At the r2SCAN level, the (0001) surface of Ba2Sr3InAl5 [P-6m2] (ending in half a plane of Ba over SrIn) shows a work function Φ of 2.22 eV.

According to r²SCAN with HSE06 band edges, Li_Mg in Ba1 Mg1 O7 Si2 Sr1 [P21] (remark: further charges may be stable) has a free-to-bound emission linewidth at 300 K (electron capture in charge state 0) of 0.83 eV.

According to r2SCAN, the intermetallic CaNiPt (110) surface [Imma] (outermost layer half a layer of Ca, subsurface NiPt) has a directionally averaged tensile surface stress of 1.5 N/m.

According to r²SCAN+U, the hexagonal perovskite rubidium nickel trichloride (21-30) surface (outermost layer Cl, subsurface Cl, Rb and Cl) has a surface energy per unit area of 0.19 J m-2.

At the HSE06 level, the (10-11) surface of strontium zinc nitride (SrZn2N2) [P-3m1] (outermost layer Zn, subsurface N, from the bulk band edges) shows an E_vac − E_CBM of 1.70 eV.

At the r²SCAN+rVV10 level, the (010) surface of K3GaTe3 [P21/c] (ending in KTe over KTe and K) shows a directionally averaged tensile surface stress of -0.1 N/m.

At the HSE06 level, La on Hg's site in MgHgSe2 [P-4m2] shows a (1+/0) CTL above the VBM of 1.50 eV and a (1+/0) CTL below the CBM of 0.01 eV.

At the r2SCAN level, the (011) surface of Ba6Bi2Te3O18 [Immm] (ending in Ba over O and 2 O) shows a surface energy per unit area of 0.81 J m-2.

According to r²SCAN+U, dicalcium manganate [I41/acd] has a volume of 11.5 Å^3/atom.

According to HSE06, the (Ti_Si–C_N) defect complex in beta-trisilicon tetranitride has a M_tot (q = +1) of 0 μB, a M_tot (q = 0) of 1 μB, a M_tot (q = -1) of 0 μB and a M_tot (q = -2) of 1 μB.

At the r²SCAN with HSE06 band edges level, As on Sn's site in Heusler Ru2TiSn [Fm-3m] (in the growth that favours it most) (remark: further charges may be stable) shows a formation energy ΔEf with the Fermi level at the center of the bandgap of 0.68 eV.

According to r²SCAN+rVV10, gallium monosulfide [C2/m] has an exfoliation energy (E_exf) of 15.0 meV/Å^2, an energy of exfoliation of 48 meV atom⁻¹, a monolayer E_vac − E_VBM of 6.22 eV and an electron affinity of the monolayer of 3.36 eV.

At the r²SCAN with HSE06 band edges level, O_Br in B1 Br1 O3 Pb2 [P321] shows an E_ZPL (electron capture, initial charge 0) of 2.98 eV, a reorganisation energy λ for electron capture by a centre of charge 0 of 0.96 eV, an emission peak energy for radiative electron capture in charge state 0 of 2.02 eV and a free-to-bound emission linewidth at 300 K (electron capture in charge state 0) of 0.57 eV.

According to r2SCAN, the intermetallic Mg5In5Ga2 (31-3) surface [C2/m] (outermost layer Mg5In5Ga2, subsurface Mg5In5Ga2) has a surface energy per unit area of 0.46 J m-2.

At the r²SCAN with HSE06 band edges level, Ca_Na in sodium magnesium sulfide (Na6MgS4) [P63mc] (Wyckoff position 6c at (0.47, 0.53, 0.33), growth conditions giving the defect its lowest formation energy) shows a formation energy ΔEf with the Fermi level at the center of the bandgap of -0.44 eV.

According to r2SCAN, the As7 Ga8 Sb1 (100) surface [F-43m] (outermost layer half a layer of Ga, subsurface 4 As and, on the other side, outermost layer half a layer of Ga, subsurface SbAs3) has an average surface energy of 1.00 J m-2 and an average tensile surface stress (τ11 + τ22)/2 of 0.4 N/m.